Simulation summary

| Crystal | Symmetry | System | Functional | Remark | Result |
|---|---|---|---|---|---|
| Hf4MnFe3 | P4/mmm, #123 | neutral Hf-on-Mn antisite (Hf_Mn), 32-atom cell | MVS | - | density of states within about 0.4 eV of the Fermi level 0.937 states/eV per atom; spin polarisation near the Fermi level -32.29 %; net spin moment of the cell 12.73 μB; largest spin moment on one atom 2.785 μB |
| Hf4ZnInN2 | P-6m2, #187 | - | HSE06 | - | density of states within about 0.4 eV of the Fermi level 0.260 states/eV per atom |
| ZrIrSi | Pnma, #62 | (100) surface, 13.0 Å film | HSE06 | - | density of states within about 0.2 eV of the Fermi level 0.485 states/eV per atom |
| YSc4In3N8 | C2/m, #12 | neutral missing N atom (v_N) (next to 2 In, 2 Sc and 2 Y), 32-atom cell, from the pure elements | LDA | doubtful: it includes the strain energy of another functional's geometry | formation energy 2.81 eV |